First-principles data

- TlBaSb (10-10) [P63mc, hexagonal], 4.2 Å film: GGA-PBEsol valence band maximum below the vacuum level 3.6 eV
- Mn7YO12 [Im-3, cubic], point defect V_Mn^{0} (4-fold site), 40-atom cell, from the pure elements: r2SCAN meta-GGA (remark: not the ground state) formation enthalpy 3.8 eV
- AsSeCl [C2/m, monoclinic], 2D sheet, 3 layers: rVV10 valence band maximum below the vacuum level 6.1 eV
- Al4B2N2AsP3 [P1, triclinic]: HSE06 hybrid DFT calculated band gap 1.0 eV
- Ga4In4SSe7 [P1, triclinic], point defect Se_i^{0}, 32-atom cell, from the pure elements: r2SCAN+rVV10 formation enthalpy 0.4 eV
- Sc5Si2Sb [Fmmm, orthorhombic]: r2SCAN+D3(BJ)-ATM density of states N(E) averaged over approximately E_F ± 0.4 eV 1.098 states/eV per atom
- β-Y2Si2O7 [C2/m], Ge substituting for O (site 3 of 3), 4.76% Ge: HSE06 hybrid DFT mean dopant–nearest-neighbour distance 2.053 Å, relative variation of the volume per atom 3.506 %
- InZr5 (100) [Cmmm, orthorhombic], 6.6 Å film: HSE12s (remark: doubtful: it includes the strain energy of another functional's geometry) γ_surf 1.6 J m-2
- Ca2Zn3Ga4Al [P-4m2], Ni substituting for Al, 1 in 4: GGA-PBEsol density of states N(E) averaged over approximately E_F ± 0.4 eV 0.337 states/eV per atom
- HfNb2Se6 [C2/m]: HISS density of states N(E) averaged over approximately E_F ± 0.2 eV 0.375 states/eV per atom
- Ga2Pd5Mg [I4/mmm, tetragonal], point defect V_Pd^{0} (next to 4 Ga, 2 Mg and 6 Pd), 32-atom cell, from the pure elements: HSE06 hybrid DFT (remark: doubtful: it includes the strain energy of another functional's geometry) formation enthalpy 1.8 eV
- Si3C2Ge [C222], neutral Ge-on-Si antisite (next to 3 C and 1 Ge), 24-atom cell, from the pure elements: GGA-PBEsol formation enthalpy 0.7 eV